{"compound": "wurtzite GaN", "space_group": "P63mc", "system": "gallium vacancy defect adjacent to a manganese atom occupying a gallium lattice site, charge +1, spin 2, about C1 symmetry, nucleus: N with 3 Ga at 1.93 Å, 5.13 Å from the atom with the most spin", "method": "DD-PBE0 on HSE06 geometries", "remark": "a state with opposed spins is lower; the ground state is unsure", "isotropic ¹⁴N hyperfine coupling a [MHz]": 8.28, "axial ¹⁴N hyperfine coupling b (A∥ = a + 2b) [MHz]": 9.08, "quadrupole coupling eQVzz/h of ¹⁴N [MHz]": 3.81, "net spin on the atom (in its Voronoi cell) [electrons]": 0.790}
{"compound": "h-BN", "space_group": "P63/mmc", "system": "nitrogen on the boron site adjacent to a magnesium atom occupying a boron lattice site, at the measured lattice, charge +2, spin 1/2, about C1 symmetry, nucleus: N with 2 B at 1.39 to 1.42 Å and 1 Mg at 1.94 Å, 2.66 Å from the atom with the most spin", "method": "DD-PBE0 on HSE06 geometries", "isotropic ¹⁴N hyperfine coupling a [MHz]": 31.0, "axial ¹⁴N hyperfine coupling b (A∥ = a + 2b) [MHz]": 8.25, "quadrupole coupling eQVzz/h of ¹⁴N [MHz]": -1.86, "net spin on the atom (in its Voronoi cell) [electrons]": 0.154}
{"compound": "2H-AlN", "system": "gold atom occupying an aluminum lattice site, charge +1, spin 3/2, about C3v symmetry, nucleus: N with 3 Al at 1.89 to 1.90 Å and 1 Au at 2.12 Å, 2.12 Å from the atom with the most spin", "method": "PBEsol on HSE06 geometries", "isotropic ¹⁴N hyperfine coupling a [MHz]": 4.52, "axial ¹⁴N hyperfine coupling b (A∥ = a + 2b) [MHz]": 4.43, "quadrupole coupling eQVzz/h of ¹⁴N [MHz]": 3.48, "net spin on the atom (in its Voronoi cell) [electrons]": 0.373}